Simulation summary

Rb2KBiF6 in Fm-3m, electrons by HSE06 + spin-orbit coupling (remark: The electrons are so heavy that they may hop rather than move in bands, which the calculation assumes) => S at carrier concentration 1e+18 cm⁻³ and T = 900 K -795 uV/K, S at carrier concentration 1e+19 cm⁻³ and T = 900 K -596 uV/K, S at carrier concentration 1e+20 cm⁻³ and T = 900 K -397 uV/K, S at carrier concentration 1e+21 cm⁻³ and T = 900 K -191 uV/K
ZnSiP in C2/m, holes by r2SCAN + spin-orbit coupling (remark: The undoped crystal's own electrons and holes change the coefficient by 10 μV/K or more up to 10¹⁹ per cm³ at 300 K, up to 10²⁰ at 600 K and up to 10²⁰ at 900 K, and the second set's often at heavier doping and lower temperature too. Those values, of which some even have their sign reversed, hang on the overlap, and on giving electrons and holes the same relaxation time. r2SCAN can close a real gap. HSE06 gives these bands a gap of 0.37 eV) => S at carrier concentration 1e+18 cm⁻³ and T = 900 K -38 uV/K, S at carrier concentration 1e+19 cm⁻³ and T = 900 K -18 uV/K, S at carrier concentration 1e+20 cm⁻³ and T = 900 K 104 uV/K, S at carrier concentration 1e+21 cm⁻³ and T = 900 K 73 uV/K